Computed values

At the r2SCAN level, the (001) surface of Sc3Te4 (C2/m) (6.3 Å film) shows a work function of 4.9 eV.
According to PBEsol, the (110) surface of In-Ga-Bi compound In6GaBi2 (C2/m) (9.3 Å thin film) has a work function of 4.0 eV.
According to PBEsol, Zr2Ti3Ni2 (C2/m) has a bulk modulus of 133 GPa.
According to HSE06, tin mercury selenide (Sn4HgSe5) (C2/m) has a calculated band gap of 0.0 eV.
At the r2SCAN level, a (110) thin film of Nb-Ni-Sn compound NbNi2Sn (thickness ~11 Å, Pb replacing the outermost Sn atoms) shows a work function of 4.4 eV.
According to r2SCAN, the Re-Fe-Al-Ga compound Re6Fe6Al3Ga (Fmm2) has a mean distance from Al to its 14 nearest neighbours of 2.770 Å.
According to r2SCAN+D3(BJ), an atomically thin sheet of niobium tungsten telluride (NbWTe4) (Cm) (2L) has a density of states within about 0.2 eV of the Fermi level of 0.493 states/eV per atom.
At the CAM-B3LYP level, a substitutional germanium impurity at the phosphorus site (next to 2 Al and 2 B) in Al3GaB2P6 (C2) (substitution level 1/18) (remark: doubtful) shows a calculated widest gap near the Fermi level of 2.937 eV.
According to r2SCAN, magnesium phosphide (MgP2) (Cmce) has a lattice constant a of 7.448 Å, a lattice constant b of 8.329 Å and a lattice constant c of 10.89 Å.
According to HSE06, Al2PdPt2MnTi2 (P-4m2) has a density of states within about 0.4 eV of the Fermi level of 0.339 states/eV per atom.
According to r2SCAN, the (11-20) surface of Pt-Ni compound PtNi6 (R-3m) (3.8 Å thin film) (remark: doubtful: it includes the strain energy of another functional's geometry) has a surface energy of 2.2 J/m².
According to LDA, an atomically thin sheet of silicon diphosphide has an ionization potential of 5.8 eV.
According to HSE06, the (100) surface of BaTiRhP2 (I-4m2) (7.9 Å film) has a calculated band gap of 0.0 eV.
At the r2SCAN+SOC level, a neutral Mo-on-Ni antisite (site 3 of 3) in MoNi7 (P-6m2) (24-atom cell) shows a density of states within about 0.4 eV of the Fermi level of 1.250 states/eV per atom.
According to HISS, the (010) surface of Ba2SrTaO6 (C2/m) (6.0 Å film) (remark: doubtful: it includes the strain energy of another functional's geometry) has a surface energy of 0.9 J/m².
According to vdW-DF3-opt2, a neutral molybdenum-site vacancy (site 4 of 4) in Mo4TaCN4 (P3m1) (40-atom simulation cell) has a density of states within about 0.4 eV of the Fermi level of 0.437 states/eV per atom.